amorphous InGaZnO₄ (a-InGaZnO₄), O atom (bonded to 1 In, 1 Ga and 2 Zn; 3.91 Å from the defect) at interstitial H (charge -1; as H on metal; nearest metals Ga at 1.6 Å, Ga at 2.6 Å, In at 2.7 Å, Zn at 2.9 Å and Ga at 3.0 Å) by r²SCAN (remark: such values missed their lab check; a learned potential made the glass; usually not the lowest form at this charge) => ¹⁷O quadrupole coupling C_Q (eQV_zz/h) -2.27 MHz, quadrupolar asymmetry parameter ηQ 0.12